First-principles data

Q: What does PBE0-D3(BJ)//ωB97X-D3(BJ) give for the gas-phase dissociative electron attachment e⁻ + TiCl3(NEt2) → TiCl2(NEt2) + Cl⁻ (remark: not checked against measurements)?
A: The thermochemical threshold at 0 K is 0.60 eV.